aqueous ScCl₂(H₂O)-OSc(OH)₂(H₂O) + HF reaction (Sc–O cleavage, Sc₂O₃ cluster model), 3 added explicit waters, c(etchant) = 1 mol/L, via initial addition of the new group to the metal | PBE0-D3(BJ)/SMD//B3LYP-D4 (remark: this method missed its lab check; the change with temperature is unreliable; the metal has fewer neighbors than in many solids, so may react far more easily than its film; the metal may hold too few waters; ωB97M-V's barriers on metals are below measured ones; forms with a further bridge, which can be much lower, were left out) | log10 of the Eyring rate constant per bond (s⁻¹) at 80 °C and 1 M etchant: 5.6
oxidative reaction of CH3C(O)OOH with the Si–H bond of Si(SiH₃)(OH)₂–H (a molecular model of silicon) in aqueous medium, with 3 extra water molecules treated explicitly, 1 mol L⁻¹ etchant, oxidation via a multistep mechanism | LC-ωPBE-D3(BJ)/SMD//B3LYP-D4 (remark: this method missed its lab check) | log10 of the Eyring rate constant per bond (s⁻¹) at 25 °C and 1 M etchant: -7.6